Simulation summary

Q: What does ωB97M-V//ωB97X-D3(BJ) give for gaseous MgH(NMe2) (name: (dimethylamido)hydridomagnesium) (remark: not checked against measurements)?
A: The vertical ionization energy is 7.52 eV, the adiabatic ionization energy is 7.26 eV, the adiabatic electron affinity is 0.15 eV and the anion vertical detachment energy is 0.69 eV.